DFT results

Q: What does r²SCAN give for Li2O [Fm-3m]?
A: The calculated smallest direct gap is 6.410 eV.

Q: What does LDA give for a sheet of Bi2Se2Te (+1% biaxial strain in its plane)?
A: The calculated smallest direct gap is 1.235 eV.